[DFT (PBEsol)] ordered Sn0.75Si0.25(11-20) surface [P3m1, No. 156], 4.4 Å layer with hydrogen surface passivation: E_vac − E_CBM = 3.10 eV